When ordered Cd0.125Zn0.875S0.75Te0.25 (P3m1, trigonal) is calculated with Stillinger-Weber (force field) (remark: without LO-TO splitting), the maximum zone-center phonon frequency (no LO-TO splitting) is 446 1/cm.